## RbKBr2 (space group Fm-3m), temperature: 300
Boltzmann equation in r2SCAN+rVV10 results
r²SCAN+rVV10 κl,avg at T = 300 K: 1.02 W/(m·K)